First-principles data

HSE06 gives a sodium-on-bismuth substitution in tetradymite-type Bi$_{2}$Te$_{2}$Se (1 of 14 replaced) (remark: doubtful: the k-mesh, or the interpolation on it, may be too coarse) a calculated largest eigenvalue gap in the neighborhood of the Fermi level of 0.713 eV. Measurements on undoped Bi2Te2Se (R-3m) find a band gap of 0.3 eV.

HSE06 predicts that a copper-on-lead substitution in galena (lead monosulfide) (Fm$\bar{3}$m) (dopant: Cu, 6.25%) has a calculated largest eigenvalue gap in the neighborhood of the Fermi level of 0.709 eV and a calculated energy gap between occupied and unoccupied states of 0.000 eV. In the lab, undoped PbS (Fm-3m) shows a band gap of 0.41 eV (bulk).